Simulation summary

Q: What does r²SCAN give for MoMnFeAl (F-43m)?
A: The lowest optical phonon frequency at Γ (imaginary shown as negative) is 203.3 1/cm.

Task: estimate the PET-MAD-S 1.6+D3(BJ) (machine-learned potential) result for Cs3ClBr2 (P-3m1).
Answer: lowest optical phonon frequency at Γ (imaginary shown as negative) 41.32 1/cm

Q: What does MACE-MPA-0 (machine-learned potential) give for Ta4AuSiC2 (P-6m2)?
A: The lowest optical phonon frequency at Γ (imaginary shown as negative) is 52.42 1/cm.

Q: What does PET-OMAD-S (machine-learned potential) give for ScAgGe (P-6m2)?
A: The lowest optical phonon frequency at Γ (imaginary shown as negative) is 93.81 1/cm.